Computed values

formula & symmetry & system & functional & remark & result \\
\hline
Ag4Cu & - & (001) film, about 11 Å thick ({103} on the underlying tetragonal axes), with Zn for the outermost Ag & HSE06 hybrid DFT & - & density of states within about 0.2 eV of the Fermi energy 0.196 states/eV per atom \\
MgZn₂F₆ & #162 & (10-10) face, 17.7 Å thick & HSE06 hybrid DFT & - & theoretical bandgap energy 6.73 eV \\
Hf₂Zr₄Nb₂CN₇ & #12 & middle pair & HSE06 hybrid DFT & - & density of states within about 0.4 eV of the Fermi energy 0.298 states/eV per atom \\
Au₆InSn₃ & #36 & - & GGA-PBEsol & - & density of states within about 0.4 eV of the Fermi energy 0.370 states/eV per atom \\
SrIn₂N₂ & #194 & (11-20) face, 7.0 Å thick & BEEF-vdW & - & theoretical bandgap energy 0.23 eV \\
Ti₂SnS₆ & #162 & - & r2SCAN+D3(BJ) & - & lattice constant a 6.077 Å; c lattice constant 5.783 Å \\
Ba₂Y₂Bi₂S & #139 & (100) face, 12.9 Å thick & BEEF-vdW & doubtful: it includes the strain energy of another functional's geometry & E_surf 0.56 J m⁻² \\
CaHOAt & #12 & - & DD-RSH-CAM & - & theoretical largest spacing between adjacent energy levels near the Fermi level 4.426 eV; theoretical gap between the highest occupied and lowest unoccupied levels 4.426 eV \\
ordered In₀.₂Al₀.₈P₀.₆Sb₀.₄ & #160 & - & HSE06 hybrid DFT & - & cell volume per atom 24.8 Å³ per atom \\
In2Ga6Se7S & P3m1 & As substituting for Se (site 3 of 7), 1 in 21 & HSE06+D3(BJ) & - & theoretical largest spacing between adjacent energy levels near the Fermi level 0.870 eV; theoretical gap between the highest occupied and lowest unoccupied levels 0.041 eV; maximum atom-resolved spin moment 0.239 μB \\
AuNiSb & #216 & - & HSE06 hybrid DFT & - & density of states within about 0.2 eV of the Fermi energy 0.392 states/eV per atom; mean magnitude of the group velocity on the Fermi surface 10.35 10⁵ m/s \\
IrRhPd & P-3m1 & (10-10) surface, 7.0 Å film & r2SCAN meta-GGA & - & E_surf 2.41 J m⁻² \\